Q: What does LDA give for a (001)-oriented anatase TiO₂/SnO₂ superlattice (alternating 1 and 1 cation planes, zero stress) (remark: not checked against measurements)?
A: The energy relative to 0.5 anatase TiO2 + 0.5 rutile SnO2 is 261.9 meV per formula unit.